We ran HSE06 on SnFeLa2O6 (11-20) [R-3] (5.8 Å film) (remark: not the ground state) and found that its ionization potential (IP) is 4.8 eV. When Ga2Ag2SSe3 (100) [C2] (5.4 Å film) is calculated with rev-vdW-DF2, the ionization potential (IP) is 5.9 eV.